First-principles data

compound & space group & case & method & remark & result \\
\hline
NiAl & Pm-3m & Fe on Ni's site & r2SCAN & not checked against measurements; it's magnetic in only some functionals & E$_{f}$ − E$_{f}$,min for Fe sites, Ni-rich limit bounded by zero native defect formation energy 0.76 eV; E$_{f}$ − E$_{f}$,min for Fe sites, Al-rich limit bounded by zero native defect formation energy 0.00 eV; defect formation energy relative to the lowest-energy Fe site, with chemical potentials halfway between their extremes 0.00 eV \\
TiSi2 & Fddd & Fe on Ti's site, with a the shortest axis and c the longest & RPBE & not checked against measurements; it's magnetic in only some functionals & E$_{f}$ − E$_{f}$,min for Fe sites, Ti-rich limit bounded by zero native defect formation energy 0.96 eV; E$_{f}$ − E$_{f}$,min for Fe sites, Si-rich limit bounded by zero native defect formation energy 0.00 eV; defect formation energy relative to the lowest-energy Fe site, with chemical potentials halfway between their extremes 0.00 eV \\